Simulation summary

| compound | space group | theory | color coordinate L* | CIE 1976 a* coordinate | b* (CIELAB color) | C*ab |
|---|---|---|---|---|---|---|
| AlIrSi | No. 31 | r²SCAN | 71 | -2 | 0.00 | 2 |
| Mo8WV3 | No. 71 | r²SCAN | 81 | -1 | 0.00 | 1 |
| Sn2Pt2Rh4B | No. 139 | r²SCAN | 83 | -1 | 4 | 4 |
| MgLaSi3 | No. 63 | r²SCAN | 76 | 3 | 4 | 5 |
| Pt2Nd | No. 227 | r²SCAN | 83 | -2 | 3 | 4 |
| AlV4C3 MAX phase | - | r²SCAN | 78 | 1 | 2 | 2 |
| Mg6Ir2Cu | P-3m1 | r²SCAN | 78 | 2 | -1 | 2 |
| TiHfSc | No. 187 | r²SCAN | 80 | -2 | 1 | 2 |
| Sc6TeSe2S3 | C2/m | r²SCAN | 71 | 1 | 31 | 31 |
| FeIrAl2 | Fm-3m | r²SCAN | 77 | 0.00 | 9 | 9 |
| Y4GeSe3 | No. 139 | r²SCAN | 60 | -1 | -1 | 2 |
| In7Ni5La | No. 44 | r²SCAN | 76 | 1 | 0.00 | 1 |